Formula  Space group  Functional  Result  observed
La4NiAu  P21/m  r2SCAN  elastic tensor component C44 16.6 GPa; elastic tensor component C55 18.7 GPa; elastic tensor component C66 12.6 GPa; elastic tensor component C15 -9.9 GPa; elastic tensor component C25 -1.4 GPa; elastic tensor component C35 -2.6 GPa  -
K3Tl3SnBr8  R-3m  r2SCAN  r2SCAN band gap before spin-orbit correction 3.23 eV  -
Tl3VS4  No. 217  r2SCAN+rVV10  K/G 3.47; speed of longitudinal sound waves 2.58 km s⁻¹; sound velocity vT (shear mode) 1.18 km s⁻¹; average sound velocity 1.33 km s⁻¹; θ_Debye 133 K; minimal lattice thermal conductivity (k_min) 0.31 W m⁻¹ K⁻¹  -
orthorhombic Nd2TiO5  -  r2SCAN  m*h,b 1.8 mₑ; mh* along c 1.9 mₑ  -
(C12H14N2)Cl2  P-1  r2SCAN+rVV10  density of states effective mass for electrons 2.3 mₑ; 300 K effective density of conduction-band states NC 8.9e+19 cm^-3; energy separation to the next conduction band 0.78 eV; hole effective mass mh* 7.2 mₑ; valence-band density-of-states effective mass 10 mₑ; valence band effective density of states Nv at 300 K 7.9e+20 cm^-3  -
TaAl3  Pmmn  r2SCAN  density of states at the Fermi energy including spin-orbit interaction 0.04 per eV per atom; cohesion energy calculated with SO coupling 4.90 eV/atom  TaAl3 (DO22, I4/mmm): cohesive energy = 4.79 eV per atom (derived from heat of formation)
NaCuThS3  Cmcm  r2SCAN  elastic tensor component C11 113 GPa; elastic tensor component C12 17.9 GPa; elastic tensor component C13 17.8 GPa; elastic tensor component C22 39.9 GPa; elastic tensor component C23 21.9 GPa; elastic tensor component C33 127 GPa  -
ScRhAl  No. 189  r2SCAN  absolute value of eQV_zz/h at the aluminum nucleus 2.90 MHz; max. NQR freq. (Al) 0.812 MHz  -